Simulation summary

Crystal & Symmetry & System & lab value & Functional & Remark & E$_f$ [eV atom⁻¹] \\
\hline
InGaAlP3 & I4mm & - & - & vdW-DF-cx & doubtful: it includes the strain energy of another functional's geometry & -0.1 \\
rock-salt NpSb & - & - & - & optB88-vdW & - & -0.2 \\
triclinic CdCu2GeSeS3 & P1 & P1 order with 50% unlike pairs & - & HSE06 & - & -0.5 \\
MgInF$_5$ & C2/c & - & - & HSE06 & - & -3.1 \\
PdNiSn2 & P4mm & - & - & r2SCAN & - & -0.2 \\
Mn$_3$Ir$_4$ & I4/mmm & - & - & SOGGA & doubtful: it includes the strain energy of another functional's geometry & -0.1 \\
Sc$_3$GaO & Pmmm & - & - & HSE06 & - & -1.5 \\
Ca$_4$HgSn$_2$ & R$\bar{3}$m & - & - & r2SCAN & - & -0.7 \\
In3Ga2PSb4 & Imm2 & - & - & LDA & doubtful: it includes the strain energy of another functional's geometry & -0.1 \\
CaRuO$_4$ & I4$_1$/a & - & - & MS1 & not the ground state; doubtful: it includes the strain energy of another functional's geometry & -1.7 \\
chalcopyrite CdGeAs$_2$ & I$\bar{4}$2d & - & formation enthalpy -64.8 kJ/mol, or -0.168 eV/atom & AM05 & - & -0.1 \\
B$_5$P$_2$AsSb$_2$ & R3m & R3m-type order, 12% pairs of dissimilar atoms & - & r2SCAN & - & 0.1 \\